DFT results

According to DFT-PBEsol, a (001) slab of Ni (slab thickness = 3.5 Å) has a net spin moment of 0.7 μB/atom. At the DFT-HSE06 level, Cd<sub>3</sub>CoS<sub>4</sub> (space group Amm2) shows a net spin moment of 0.4 μB/atom. At the DFT-r2SCAN level, GdY<sub>2</sub>Fe<sub>9</sub> (space group R3m) shows a net spin moment of 2.2 μB/atom. At the rev-vdW-DF2 level, a 2D slab of InMnPCl (space group R3m) (1 layer thick) shows a net spin moment of 0.7 μB/atom.